Simulation summary

[DFT-PBEsol] GaCr₈Ta₃ [P3m1], neutral chromium monovacancy (VCr) (site 2 of 4), 36-atom cell, from the pure elements: formation energy = 2.4 eV
[AM05] (001) AlFeGe surface [P4/nmm], 10.9 Å film: work function φ = 3.8 eV
[DFT (LDA)] Zr5Te4 [I4/m], (001) surface, 5.7 Å film: work function φ = 3.6 eV
[DFT-PBEsol] Ca2AuAsO6 [C2/m]: atomic volume = 12 Å^3/atom
[DFT-r2SCAN] NbZrHf₂N₄ [P4/mmm], neutral niobium monovacancy (VNb), 32-atom cell: average nearest-neighbor outward relaxation at the defect site = 0.045 angstrom, maximum atomic displacement in the host lattice = 0.050 angstrom
[SevenNet-0 (machine-learned potential)] YHfN2 [R-3m], (11-20) surface, 4.9 Å film: E_surf = 2.1 J m-2
[r2SCAN+SOC] AuSr₆Ba₂ [Fm3̄m]: E_form = -0.2 eV per atom
[optB88-vdW] Ag₇Au₂ [P6̄2m], substitutional zinc impurity at the silver site (ZnAg) (11-fold site), 1 in 21 (remark: doubtful: it includes the strain energy of another functional's geometry): substitutional energy = -0.4 eV